Calculated properties

[HSE06 (partly with r2SCAN force constants) + T-matrix and Boltzmann transport] ZnInGaO4 [R3m], K on In's site, ordered model, charge -2, no free-carrier scattering, 1e20 defects/cm³ (remark: the same calculation in r2SCAN missed its lab check on dopants that give free carriers; the defect's scattering is probably a little low; the real, disordered material conducts heat much less well): average phonon-defect scattering rate at 0.5 THz due to force-constant changes only = 0.022 ns⁻¹, average phonon-defect scattering rate at 1 THz due to force-constant changes only = 0.36 ns⁻¹, average phonon-defect scattering rate at 1.5 THz due to force-constant changes only = 20 ns⁻¹, average phonon-defect scattering rate at 2 THz due to force-constant changes only = 11 ns⁻¹, average phonon-defect scattering rate at 3 THz due to force-constant changes only = 56 ns⁻¹, average phonon-defect scattering rate at 4 THz due to force-constant changes only = 78 ns⁻¹